Computed values

formula & space group & system & functional & remark & result \\
\hline
2H-molybdenum disulphide & P6$_{3}$/mmc, no. 194 & - & an optimally tuned hybrid (PBE-based, with a spin-orbit correction) & - & theoretical band gap indirectness (E$_{dir}$ − E$_{g}$) from the optimally tuned hybrid 0.64 eV \\
CdZn$_{2}$Te$_{3}$ & Cc, no. 9 & (010)-oriented surface & r2SCAN & - & γ$_{surf}$ 0.3 J/m2 \\
PN$_{5}$S$_{3}$F$_{2}$ & R3m, no. 160 & (70$\bar{7}$1)-oriented surface & r2SCAN+rVV10 & - & γ$_{surf}$ 0.1 J/m2 \\
Hf3C2O & C2/m & interstitial P & r2SCAN & with one O atom pushed out of its site & relaxation volume Ω$_{rel}$ of an interstitial phosphorus atom 22.4 Å^3 \\
Y$_{16}$Al$_{15}$CrO$_{48}$ & P$\bar{1}$, no. 2 & - & r2SCAN0 & - & E$_{f}$ -3.7 eV atom⁻¹ \\
pyrochlore yttrium hafnate & Fd$\bar{3}$m, no. 227 & - & r2SCAN+rVV10 & - & magnetization M 0.0 μB/atom \\
PtIn$_{31}$Te$_{16}$Se$_{32}$ & Cm, no. 8 & - & r2SCAN+rVV10 & - & E$_{f}$ -0.5 eV atom⁻¹ \\
monoclinic Cu2GeS3 & Cc & - & the study of doping limits (r2SCAN, against HSE06's band edges) & - & E$_{F}$ − E$_{V}$ at the p-type doping limit -0.53 eV; E$_{C}$ − E$_{F}$ at the n-type doping limit 0.33 eV \\
LaNiGe$_{2}$ & Cmcm, no. 63 & (110)-oriented surface, non-spin-polarized & r2SCAN & - & γ$_{surf}$ 1.2 J/m2 \\
CaPdAl & Pbcm & - & r2SCAN & - & volume per atom 21 Å^3/atom \\
Fe$_{2}$Ni$_{5}$Ga & Fmmm, no. 69 & - & r2SCAN & - & mass per unit volume 8.82 g/cc; energy above the lowest-energy combination of other phases 30 meV atom⁻¹; cohesive energy 4.60 eV atom⁻¹; total density of states (TDOS) at E$_{F}$ 0.61 per eV per atom \\
InGeSe & R-3m & - & G₀W₀@r2SCAN & - & bandgap calculated with G0W0 0.79 eV \\
LiSr$_{2}$Fe$_{2}$N$_{3}$ & C2/c, no. 15 & - & r2SCAN & - & theoretical minimum vertical gap between the valence and conduction bands 0.84 eV \\
Nb$_{3}$B$_{2}$ & P4/mbm, no. 127 & single osmium impurity atom & r2SCAN & - & solution enthalpy ΔH$_{sol}$ of osmium -0.17 eV; ΔH$_{sol}$(Os) at saturation 0.58 eV; volume change per Os solute atom -4.6 Å^3 \\
Ti6AlSn & P-6m2 & (0001) surface & r2SCAN & - & γ$_{surf}$ 1.9 J/m2 \\
ilmenite-type manganese metastannate & - & (0001)-oriented surface & r2SCAN+U+rVV10 & - & E$_{vac}$ − E$_{VBM}$ 5.0 eV \\
V$_{10}$Ge$_{3}$Si$_{3}$ & Fmm2, no. 42 & - & r2SCAN & - & E$_{f}$ -0.5 eV atom⁻¹ \\
CaFeO(AsO$_{4}$) & P$\bar{1}$, no. 2 & - & r2SCAN+U & - & mass per unit volume 4.29 g/cc; energy above the lowest-energy combination of other phases 12 meV atom⁻¹ \\
NaBaSn & Pnma, no. 62 & - & r2SCAN+rVV10 & - & E$_{f}$ -0.5 eV atom⁻¹ \\
NaAlSe2 & I4/mcm & - & r2SCAN & - & mass per unit volume 3.73 g/cc; energy above the lowest-energy combination of other phases 24 meV atom⁻¹; cohesive energy 3.64 eV atom⁻¹ \\
Mn$_{3}$Co$_{4}$Al & I4/mmm, no. 139 & - & r2SCAN+rVV10 & - & theoretical E$_{gap}$ 0.0 eV \\
AgCd3GaS5 & P1 & (021) surface & r2SCAN+rVV10 & a learned potential puts a cut that couldn't be used 0.07 J/m² lower & electron affinity E$_{ea}$ calculated with a semilocal XC functional 4.70 eV; IE (semilocal DFT) 6.14 eV \\
Ca8N5 & F-43m & - & r2SCAN+rVV10 & - & E$_{f}$ -0.9 eV atom⁻¹ \\
sulvanite copper tantalum telluride & - & neutral vacant Te site (VTe) & r2SCAN with the RPA's correction & - & Te vacancy formation energy with RPA correction 3.74 eV \\